orthorhombic MgCd2S3 (space group #71), +3% shear strain between [010] and [001] by r²SCAN -> energy relative to the unstrained cell 2.292 meV/atom, shear stress 1.254 GPa
ScInN2 (space group R3m), +1.5% uniaxial strain along [0001] by r²SCAN -> energy relative to the unstrained cell 1.936 meV/atom, uniaxial stress, positive in tension 2.925 GPa
NiAs-type magnesium telluride, +4.5% shear strain between [1-100] and [11-20] by LDA -> energy relative to the unstrained cell 3.720 meV/atom, shear stress 1.061 GPa
triclinic Sn3As2SeS5 (space group #1), +1% biaxial strain in the (010) plane by SOGGA -> energy relative to the unstrained cell 0.556 meV/atom, mean in-plane stress, positive in tension 0.379 GPa
cubic MnCo2Al (space group #225), +1.6% biaxial strain in the (001) plane by MACE-MPA-0 (machine-learned potential) -> energy relative to the unstrained cell 4.744 meV/atom, mean in-plane stress, positive in tension 4.043 GPa
CdI2-type hafnium(IV) selenide, +1.6% uniaxial strain along [1-100], other dimensions held by r2SCAN+D3(BJ) -> energy relative to the unstrained cell 2.480 meV/atom, uniaxial stress, positive in tension 1.950 GPa
monoclinic Ba2BiNbO6 (space group #12), +1.6% uniaxial strain along [001] by PBEsol -> energy relative to the unstrained cell 2.003 meV/atom, uniaxial stress, positive in tension 2.596 GPa
hexagonal ScAlCO (space group #186), -0.8% uniaxial strain along [1-100] by r²SCAN -> energy relative to the unstrained cell 0.826 meV/atom, uniaxial stress, positive in tension -2.644 GPa
CaZr2TeO8 (space group Cmmm), +1.5% biaxial strain in the (001) plane by SevenNet-l3i5+D3(BJ) (machine-learned potential) -> energy relative to the unstrained cell 5.189 meV/atom, mean in-plane stress, positive in tension 4.182 GPa
rhombohedral CdZn4O5 (space group #160), +3% biaxial strain in the (0001) plane by r2SCAN+rVV10 -> energy relative to the unstrained cell 13.94 meV/atom, mean in-plane stress, positive in tension 5.846 GPa
MgBe2ZnS4 (space group P-42m), +1% biaxial strain in the (001) plane by SOGGA -> energy relative to the unstrained cell 1.035 meV/atom, mean in-plane stress, positive in tension 1.026 GPa
zinc-blende ZnS (space group #216), -3% uniaxial strain along [001] by SCAN+rVV10 -> energy relative to the unstrained cell 3.107 meV/atom, uniaxial stress, positive in tension -1.603 GPa
Sc6Al2CN (space group Fm-3m), +1.2% uniaxial strain along [111] by PET-OMAD-S (machine-learned potential) -> energy relative to the unstrained cell 1.493 meV/atom, uniaxial stress, positive in tension 2.304 GPa
cubic elemental silicon (space group #206), -1.6% biaxial strain in the (001) plane by HSE06 -> energy relative to the unstrained cell 6.663 meV/atom, mean in-plane stress, positive in tension -3.733 GPa
ZnAl2O4 spinel (space group Fd-3m), -2.25% uniaxial strain along [110], other dimensions held by mBEEF -> energy relative to the unstrained cell 5.310 meV/atom, uniaxial stress, positive in tension -8.398 GPa
rhombohedral Pb4SnS4Se (space group #166), +2% biaxial strain in the (0001) plane by PBEsol -> energy relative to the unstrained cell 5.030 meV/atom, mean in-plane stress, positive in tension 1.541 GPa